Simulation summary

r2SCAN, of the electrons alone, at long wavelengths predicts that Nd2Ti2O5Se2 [I4/mmm] has a RI of 2.626 and a birefringence of 0.039.
GGA-PBEsol gives ZnAl [P6_3/mmc] a magnetic moment per atom of 0.0 μB per atom.